Calculated properties

When rutile HfO2 (space group P42/mnm) (+3% uniaxial strain along [110], other dimensions held) is calculated with PBE, the electron effective mass is 0.73 electron masses.

When AlBaBO₃F₂ (space group P-62c) ((0001) plane strained biaxially by -1.5%, remaining dimensions unchanged) is calculated with PBEsol, the electron effective mass is 0.45 electron masses.

When anti-CdCl2-type Cs2O (space group R-3m) (-1.5% biaxial strain in the (0001) plane) is calculated with revPBE+D3(BJ), the electron effective mass is 0.36 electron masses.

When TiHfSr₂O₆ (space group P4/mmm) is calculated with r²SCAN, the electron effective mass is 0.70 electron masses.

We ran RPBE on PbSiCTe (space group R3m) (under an applied pressure of 2 GPa) (remark: doubtful: the gap is so narrow that the bands may be inverted) and found that its electron effective mass is 0.30 electron masses.

When Zn₅MgTe₆ (space group Cm) is calculated with PBE, the electron effective mass is 0.09 electron masses.

We ran PBE+U on VTa₃O₁₀ (space group Pmm2) and found that its electron effective mass is 1.04 electron masses.

When PbSrAsI (space group R3m) is calculated with optB88-vdW, the electron effective mass is 0.32 electron masses.

When Ge₂SiN₄ (space group Imma) is calculated with PBEsol, the electron effective mass is 0.39 electron masses.

When HfSnZr2O6Se2 (space group Fmm2) is calculated with PBEsol, the electron effective mass is 0.38 electron masses.

We ran PBE+U on Hf₂ScKO₆ (space group Amm2) (remark: doubtful) and found that its electron effective mass is 2.12 electron masses.

We ran WC on MgGeO₃ (space group C2/m) (ε_[100] = +1.5%, uniaxial) and found that its electron effective mass is 0.34 electron masses.

We ran GLLB-SC on P₄S₅ (space group P2₁/m) (remark: doubtful) and found that its electron effective mass is 0.91 electron masses.

We ran PBEsol on Mo₂GaLiO₈ (space group P-1) (-3.6% biaxial strain parallel to (010)) and found that its electron effective mass is 3.49 electron masses.